Simulation summary

formula; symmetry; theory; remark; result
Y₂ScIn₃; P4/mmm, no. 123; r2SCAN meta-GGA; -; "unscreened intraband plasma energy 3.34 eV; unscreened plasma energy (minimum over polarisation directions) 2.52 eV; lowest plasmon energy 12.55 eV; plasmonic figure of merit −ε′/ε″ at 633 nm 0.15; solar absorptance of an opaque sample 41 %; visible light transmittance of a 10 nm film 21 %"
Hg7P6Br4; P21/c; r2SCAN meta-GGA; -; "G-modulus 17.0 GPa; Young's modulus of elasticity 44.0 GPa; ν 0.29; crystal density 7.20 g/cm^3; incompressibility K 34.8 GPa; universal anisotropy index A^U 0.32"
Hf₃Se₄; C2/m, no. 12; r2SCAN meta-GGA; metallic, and in good metals electrons carry most of the heat; "ratio of bulk to shear moduli (K/G) 1.96; vl 3.96 km s⁻¹; speed of sound (transverse waves) 2.18 km s⁻¹; average acoustic velocity 2.43 km s⁻¹; Debye temperature 258 K; amorphous limit of the lattice thermal conductivity 0.59 W/mK"
LaRhCuGaSn; P4/nmm; r2SCAN meta-GGA; -; "unscreened intraband plasma energy 4.37 eV; unscreened plasma energy (minimum over polarisation directions) 2.78 eV; lowest plasmon energy 12.84 eV; plasmonic figure of merit −ε′/ε″ at 633 nm 0.46; solar absorptance of an opaque sample 39 %; visible light transmittance of a 10 nm film 37 %"